| Compound | Symmetry | Case | Functional | Remark | Result |
|---|---|---|---|---|---|
| CsCl-type MnHg | Pm-3m | neutral Hg vacancy, 32-atom cell | DFT (r2SCAN) | - | DOS near EF (about ±0.4 eV) 0.477 states/eV per atom; total spin magnetic moment of the cell 0.001 μ_B; maximum site-projected spin moment 4.262 μ_B |
| B3PN2 | - | 2D sheet | DFT (PBEsol) | - | mean distance to the closest neighbouring atom 1.537 Å; height difference Δz between the highest and lowest atoms 0.000 Å; a-axis length 4.752 Å; mean N–neighbor distance (3 nearest neighbors) 1.480 Å; mean P–neighbor distance (3 nearest neighbors) 1.820 Å |
| (11-20)-oriented ordered KCl0.5I0.5 surface | R-3m, #166 | 4.5 Å thick film | DFT (LDA) | - | mean distance to the closest neighbouring atom 2.999 Å; distance between the top and bottom atomic planes of the slab 2.860 Å; min. internuclear distance 2.897 Å |
| (100)-oriented Hf3CN2 surface | C2/m, #12 | 4.9 Å thick film | DFT (PBE) | - | surface formation energy 3.50 J m⁻² |
| SnGe3 | R3m | In substituting for Sn, 25% In | DFT (r2SCAN) | - | DOS near EF (about ±0.4 eV) 0.162 states/eV per atom |
| HfZr5N6 | C2/m | (010) surface, 4.8 Å film | DFT (r2SCAN) | doubtful: it includes the strain energy of another functional's geometry | surface formation energy 2.88 J m⁻² |
| Zn4SeSTe2 | P-42m, #111 | - | PET-OMAD-S (machine-learned potential) | - | V/N 24.2 Å3/atom |
| (100)-oriented BaLi2GeS4 surface | I-42m, #121 | 13.4 Å thick film | DFT (r2SCAN) | - | electron affinity (EA) 3.74 eV |